First-principles data

* NaLaRhH5 in P4/nmm: r2SCAN energy spacing of the two uppermost valence bands 0.00 eV
* tetragonal Cs4 F5 Rb1 in I4/m: r2SCAN energy spacing of the two uppermost valence bands 0.00 eV
* monoclinic Ag1 Br6 K2 La1 in P2_1/c: r²SCAN+rVV10 energy spacing of the two uppermost valence bands 0.00 eV
* orthorhombic Cl4 In2 Pb1 in Pbam: r²SCAN+rVV10 energy spacing of the two uppermost valence bands 0.20 eV
* rhombohedral Er1 I6 In1 Rb2 in R-3: r²SCAN+rVV10 energy spacing of the two uppermost valence bands 0.80 eV
* rhombohedral La1 Li3 Te3 in R-3: r²SCAN+rVV10 energy spacing of the two uppermost valence bands 0.00 eV
* monoclinic C4H2Cl2N2 in P2_1/c: r²SCAN+rVV10 energy spacing of the two uppermost valence bands 0.00 eV
* orthorhombic Cs1 Dy1 S4 Si1 in P2_12_12_1: r²SCAN+rVV10 energy spacing of the two uppermost valence bands 0.00 eV
* Fr3RbSe2 in P-4m2: r²SCAN+rVV10 energy spacing of the two uppermost valence bands 0.03 eV
* Rb2BaCr2O8 in R-3m: r2SCAN energy spacing of the two uppermost valence bands 0.02 eV
* rhombohedral Ag3 Cs2 F12 Na1 in R-3: r2SCAN energy spacing of the two uppermost valence bands 0.03 eV
* triclinic K2 O8 Pd1 S2 in P-1: r2SCAN energy spacing of the two uppermost valence bands 0.09 eV
* monoclinic Al2 Ba1 O8 Si2 in C2/c: r2SCAN energy spacing of the two uppermost valence bands 0.00 eV
* In5Se5Cl in P21/m: r²SCAN+rVV10 energy spacing of the two uppermost valence bands 0.28 eV
* monoclinic C7H3Cl2N in C2/m: r²SCAN+rVV10 energy spacing of the two uppermost valence bands 0.00 eV
* trigonal Hf1 O8 P2 Rb2 in P-3: r2SCAN energy spacing of the two uppermost valence bands 0.00 eV